Formula  Space group  Case  Method  Remark  Result
wurtzite aluminum nitride  -  pair made of O on the N site and Zr on the Al site, charge -2  r2SCAN meta-GGA  such values missed their lab check  initial-state chemical shift of the nitrogen 1s binding energy for one atom 2.5 Å from the centre of the defect, referenced to the perfect lattice -1.23 eV; initial-state chemical shift of the nitrogen 1s binding energy for one atom 2.7 Å from the centre of the defect, referenced to the perfect lattice -0.81 eV; initial-state N 1s ΔBE referenced to the defect-free host (1 atom, distance to defect center 3.0 Å, algebraic minimum over 2 nonequivalent sites at that distance) -1.64 eV; initial-state N 1s core-level binding energy shift relative to the pristine crystal, averaged over 2 atoms at 3.0 Å from the defect center (higher value of 2 inequivalent site types at that distance) -0.97 eV; initial-state chemical shift of the nitrogen 1s binding energy for one atom 3.2 Å from the centre of the defect, referenced to the perfect lattice -1.57 eV; initial-state chemical shift of the nitrogen 1s binding energy for one atom 3.4 Å from the centre of the defect, referenced to the perfect lattice -1.10 eV
wurtzite GaN  P63mc  Be on Ga's site next to interstitial H, charge 0  r2SCAN meta-GGA  such values missed their lab check  initial-state ΔEB(N 1s) w.r.t. perfect crystal (avg. of 3 atoms at r = 1.9 Å from defect center, lower-valued of 2 site types at this r) -0.27 eV; initial-state N 1s core-level binding energy shift relative to the pristine crystal for an atom 1.9 Å from the defect center (higher value of 2 inequivalent site types at that distance) 0.37 eV; initial-state chemical shift of the nitrogen 1s binding energy for one atom 3.5 Å from the centre of the defect, referenced to the perfect lattice -0.04 eV; initial-state chemical shift of the nitrogen 1s binding energy for one atom 3.8 Å from the centre of the defect, referenced to the perfect lattice -0.06 eV
c-boron nitride  -  pair made of C on the N site and S on the N site, charge 0  r2SCAN meta-GGA  such values missed their lab check  N 1s binding-energy shift from the defect-free crystal in the initial-state approximation (average of 2 atoms 2.9 Å from the defect center) -0.20 eV; initial-state ΔEB(N 1s) w.r.t. perfect crystal (avg. of 4 atoms at r = 3.4 Å from defect center, lower-valued of 2 site types at this r) -0.29 eV; initial-state N 1s core-level binding energy shift relative to the pristine crystal, averaged over 2 atoms at 3.4 Å from the defect center (higher value of 2 inequivalent site types at that distance) 0.34 eV; initial-state chemical shift of the nitrogen 1s binding energy for one atom 3.8 Å from the centre of the defect, referenced to the perfect lattice -0.34 eV; initial-state chemical shift of the nitrogen 1s binding energy for one atom 3.9 Å from the centre of the defect, referenced to the perfect lattice 0.34 eV